Calculated properties

Within r2SCAN meta-GGA, a neutral vacancy on the Cr sublattice (V_Cr) in NbMoCr4 (F-43m) (supercell size: 24 atoms, reference: pure elements) is found to have an E_f of 2.04 eV.
Within GGA-PBEsol, a neutral Si-on-W antisite (Si_W) in WMoSiGe3 (Amm2) (supercell size: 36 atoms, reference: pure elements) is found to have an E_f of 3.72 eV.
Within PET-OMat-S (machine-learned potential), a neutral N interstitial (N_i) in Pd3Ni (P4/mmm) (32-atom host supercell, Pd-rich regime) is found to have an E_f of 0.75 eV.
A neutral vacancy on the La sublattice (V_La) (next to 18 Pt) in LaPt4Ni (P-31m) (supercell size: 36 atoms, reference: pure elements) was studied in GGA-PBEsol, where its E_f equals 6.09 eV.
Within HSE06 hybrid DFT, a neutral La vacancy in La2Zn4SnGe3 (P-4m2) (30-atom cell, from the pure elements) (remark: doubtful: it includes the strain energy of another functional's geometry) is found to have an E_f of 2.42 eV.
Within PBEsol+D3(BJ), a neutral vacancy on the Br sublattice (V_Br) (site 1 of 2) in K2SrSnBr6 (R3) (supercell size: 30 atoms, reference: pure elements) (remark: doubtful: it includes the strain energy of another functional's geometry) is found to have an E_f of 3.99 eV.
A neutral N interstitial in AuAg3 (I4/mmm) (32-atom cell, Au-rich) was studied in GGA-PBEsol (remark: doubtful), where its E_f equals 3.65 eV.
Within BEEF-vdW, a neutral Sn vacancy (site 2 of 2) in Pb3Sn2S4Se (Imm2) (30-atom cell, from the pure elements) is found to have an E_f of 1.38 eV.
A neutral Cu vacancy (site 4 of 4) in Cu8In3Sn (Cm) (36-atom cell, from the pure elements) was studied in DFT-LDA (remark: doubtful: it includes the strain energy of another functional's geometry), where its E_f equals 0.94 eV.
Within r2SCAN meta-GGA, a neutral vacancy on the Ca sublattice (V_Ca) (next to 2 Au and 14 Zn) in Ca3Au2Zn9 (C2/m) (supercell size: 28 atoms, reference: pure elements) is found to have an E_f of 2.58 eV.
Within rev-vdW-DF2, a neutral vacancy on the Ni sublattice (V_Ni) (site 3 of 3) in FePt2Ni5 (Cmmm) (supercell size: 32 atoms, reference: pure elements) (remark: doubtful: it includes the strain energy of another functional's geometry) is found to have an E_f of 1.01 eV.
A neutral vacancy on the Ni sublattice (v_Ni) in V2FeNiSn2 (I-42d) (supercell size: 24 atoms, reference: pure elements) was studied in GGA-PBEsol, where its E_f equals 1.89 eV.
A neutral vacancy on the Ag sublattice (V_Ag) (13-fold site) in Ag2Sn (P-62m) (27-atom host supercell, Sn-rich regime) was studied in vdW-DF2 (remark: doubtful: it includes the strain energy of another functional's geometry), where its E_f equals -0.50 eV.
A neutral Zn-on-Ir antisite (Zn_Ir) in YIrZn (Cmcm) (supercell size: 36 atoms, reference: pure elements) was studied in vdW-DF-cx (remark: doubtful: it includes the strain energy of another functional's geometry), where its E_f equals 0.76 eV.
A neutral vacancy on the Zr sublattice (V_Zr) (site 2 of 5) in Mg3HfZr12 (P4/mmm) (supercell size: 32 atoms, reference: pure elements) was studied in r2SCAN meta-GGA, where its E_f equals 2.54 eV.
A neutral Mg-on-Zn antisite (Mg_Zn) in Ba3Mg4Zn4 (I-42m) (supercell size: 33 atoms, reference: pure elements) was studied in PET-OMat-S (machine-learned potential), where its E_f equals 0.41 eV.
Within r2SCAN+rVV10, a neutral Ni vacancy (12-fold site) in HfNi6Si4 (P-6m2) (33-atom cell, from the pure elements) (remark: doubtful: it includes the strain energy of another functional's geometry) is found to have an E_f of 1.58 eV.
A neutral As-on-Ga antisite (site 3 of 4) in Ga8P7As (R3) (32-atom cell, from the pure elements) was studied in DFT-LDA (remark: doubtful: it includes the strain energy of another functional's geometry), where its E_f equals 1.32 eV.
Within GGA-PBEsol, a neutral vacancy on the Se sublattice (V_Se) in Sc3Bi2Se (C2/m) (supercell size: 36 atoms, reference: pure elements) is found to have an E_f of 4.42 eV.
Within GGA-PBEsol, a neutral Rh-on-Nb antisite (Rh_Nb) in Nb6MnRh (Pm-3) (supercell size: 32 atoms, reference: pure elements) (remark: doubtful) is found to have an E_f of -0.42 eV.
A neutral O vacancy in AgCu3V4O12 (Im-3) (40-atom cell, from the pure elements) was studied in r2SCAN+D3(BJ) (remark: doubtful: it includes the strain energy of another functional's geometry), where its E_f equals 2.80 eV.
Within GGA-PBEsol, a neutral vacancy on the Ni sublattice (V_Ni) (next to 2 Hf, 9 Ni and 1 P) in HfNi11P (C2/m) (supercell size: 26 atoms, reference: pure elements) is found to have an E_f of 1.31 eV.
Within r2SCAN meta-GGA, a neutral Pt interstitial in SrZr2Pt2 (I4/mmm) (25-atom cell, from the pure elements) is found to have an E_f of -0.65 eV.
Within HSE06 hybrid DFT, a neutral vacancy on the Ta sublattice (V_Ta) (site 3 of 4) in Ta8Nb5 (P-1) (26-atom host supercell, Ta-rich regime) (remark: doubtful: it includes the strain energy of another functional's geometry) is found to have an E_f of 3.56 eV.
A neutral vacancy on the B sublattice (V_B) in LiSr4B3N6 (Im-3m) (supercell size: 28 atoms, reference: pure elements) was studied in r2SCAN+D3(BJ)-ATM, where its E_f equals 5.07 eV.
A neutral vacancy on the O sublattice (V_O) (site 1 of 3) in Sr2TiPbO6 (P21/c) (supercell size: 40 atoms, reference: pure elements) was studied in BEEF-vdW (remark: doubtful: it includes the strain energy of another functional's geometry), where its E_f equals 2.13 eV.
A neutral Se-on-Br antisite in a sheet of PtSe2Br2 (20-atom cell, from the pure elements) was studied in GGA-PBEsol, where its E_f equals 1.42 eV.
Within r2SCAN-L, a neutral vacancy on the Sc sublattice (V_Sc) (site 4 of 4) in Sc9HfAl2 (P4/mmm) (supercell size: 24 atoms, reference: pure elements) (remark: doubtful: it includes the strain energy of another functional's geometry) is found to have an E_f of 1.92 eV.
A neutral Al-on-P antisite (site 1 of 2) in Al3P2As (P3m1) (24-atom cell, from the pure elements) was studied in SevenNet-l3i5 (machine-learned potential), where its E_f equals 3.35 eV.
Within GGA-PBEsol, a neutral vacancy on the Sn sublattice (V_Sn) in LaSnSe (I4/mmm) (supercell size: 30 atoms, reference: pure elements) is found to have an E_f of 1.15 eV.
A neutral vacancy on the In sublattice (V_In) (site 1 of 3) in In3Al3N4As2 (Cm) (supercell size: 36 atoms, reference: pure elements) was studied in r2SCAN+D4, where its E_f equals -0.36 eV.
A neutral Sb interstitial in CuPt-ordered InGaSb2 (R3m) (28-atom cell, from the pure elements) was studied in r2SCAN meta-GGA, where its E_f equals 2.61 eV.